Crystal	Symmetry	System	Functional	Remark	Result
W4Zn3MgN8	C2/m, No. 12	-	GW (G₀W₀@r2SCAN)	-	calculated band gap 0.90 eV
ZnHgCdS3	P21, No. 4	(1 0 0) surface plane, 12.0 Å thick film	Stillinger-Weber (force field)	-	surface formation energy 0.82 J/m²
PtSn2Se4S2	C2/m, No. 12	-	vdW-DF-cx	doubtful: it includes the strain energy of another functional's geometry	heat of formation -0.41 eV per atom
Ga6Sr	P4/mmm, No. 123	substitutional Si impurity at the Ga site (SiGa) (3-fold site), 1/24 substitution	r²SCAN	-	unit-cell parameter a 4.345 Å; lattice parameter c 7.710 Å; doped-site bond distance d_avg, averaged over the 3 nearest neighbours 2.483 Å; volumetric strain based on volume per atom -0.378 %
TaSiC2	P1, No. 1	-	optPBE-vdW	-	average DOS within approximately ±0.4 eV of the Fermi level 0.324 states/eV per atom
Ni3AgSn2Sb	Cm	(010) surface, 8.2 Å film	GAM	-	workfunction 4.34 eV
In3GaN2As2	Cm	neutral In-on-Ga antisite, 48-atom cell, from the pure elements	PET-OMat-S (machine-learned potential)	-	defect formation energy 0.56 eV
BaAgCrTe3	P21/m	(010) surface, 8.5 Å film	HISS	doubtful: the k-points may have missed a band edge, or a crossing of bands	calculated band gap 0.18 eV
IrTaO4	C2/m, No. 12	neutral antisite Ir on the Ta sublattice (IrTa), 48-atom supercell	r²SCAN	doubtful: the moment doesn't fit the electron count, so bands are partly filled on this k-mesh	M_tot per cell 1.401 μ_B; max. atomic spin moment ms 0.326 μ_B
Ta8W	I4/mmm	neutral N interstitial, 27-atom cell, W-rich	optB88-vdW	doubtful: it includes the strain energy of another functional's geometry	defect formation energy -2.97 eV
AlMgB4	P6/mmm, No. 191	substitutional Sn impurity at the Al site (SnAl), 1/4 substitution	OFR2	-	average DOS within approximately ±0.4 eV of the Fermi level 0.099 states/eV per atom
SnAg2Pd9	P4/mmm, No. 123	substitutional Cd impurity at the Sn site (CdSn), 1/4 substitution	r²SCAN	-	unit-cell parameter a 4.003 Å; lattice parameter c 11.69 Å; doped-site bond distance d_avg, averaged over the 12 nearest neighbours 2.817 Å; volumetric strain based on volume per atom -0.121 %
CrScO4	Cmcm, No. 63	substitutional Mn impurity at the Cr site (MnCr), 1/6 substitution	r2SCAN+rVV10	doubtful: it includes the strain energy of another functional's geometry	substitution energy 1.09 eV
Rh4Zr4SbAs3	P-43m, No. 215	-	LDA	-	me* 0.32 m_0
Ni2Sc3Mg	P4/mmm, No. 123	-	WC	-	average DOS within approximately ±0.4 eV of the Fermi level 0.814 states/eV per atom
Pd3V	-	(111) thin film, thickness ~11 Å, Pt replacing the outermost Pd atoms	r²SCAN	doubtful	workfunction 5.06 eV